Calculated properties

Formula & Symmetry & System & Theory & Remark & Result \\
\hline
cubic BaZrO3 & Pm-3m & -1.2% uniaxial strain along [001] & MACE-MPA-0 (machine-learned potential) & - & E_strain 1.798 meV atom⁻¹; longitudinal stress in uniaxial tension (+) or compression (−) -3.164 GPa \\
monoclinic PtNiGeSi & P2_1, monoclinic & under uniaxial strain of -2.25% in the [100] direction, other dimensions fixed & PET-OMat-S (machine-learned potential) & - & E_strain 5.057 meV atom⁻¹; longitudinal stress in uniaxial tension (+) or compression (−) -5.085 GPa \\
orthorhombic FeCoB2 & Pmn2_1, orthorhombic & (001)-plane biaxial strain: +3%, cell clamped out of plane & PET-OMat-S (machine-learned potential) & - & E_strain 25.01 meV atom⁻¹; ⟨σ∥⟩ (tension positive) 15.74 GPa \\
Ge3Si3N8 & P-6 & -3% biaxial strain in the (0001) plane & PET-OMat-S (machine-learned potential) & - & E_strain 29.43 meV atom⁻¹; ⟨σ∥⟩ (tension positive) -13.73 GPa \\
wurtzite BN & - & (10-10)-plane biaxial strain: -2% & PBEsol & - & E_strain 16.39 meV atom⁻¹; ⟨σ∥⟩ (tension positive) -22.63 GPa \\
Sc8AlInN10 & P4/m & +1.5% shear strain between [110] and [001] & PET-OMat-S (machine-learned potential) & - & E_strain 1.205 meV atom⁻¹; shear stress 2.262 GPa \\
hcp Mg & - & (10-10)-plane biaxial strain: +3% & PBE & doubtful & E_strain 8.746 meV atom⁻¹ \\
trigonal Cd2PI & P3m1, trigonal & (0001)-plane biaxial strain: -0.8% & LDA & - & E_strain 1.289 meV atom⁻¹; ⟨σ∥⟩ (tension positive) -0.863 GPa \\